- hydroxylated rutile SnO2(110) with 4.7 terminal and 4.7 bridging OH groups per nm², reaction O-In(NMe2)2* + H2O → O-In(NMe2)(OH)* + HNMe2 (co-reactant's ligand exchange; following O-H* + In(NMe2)3 → O-In(NMe2)2* + HNMe2; the grafted In is bonded to one O and one OH of the surface), 1.29 nm² simulation cell: r2SCAN+rVV10 (remark: sensitive to the slab's thickness; the starting fragment isn't quite the equation's) length of the newly formed In-O bond in the product 1.99 Å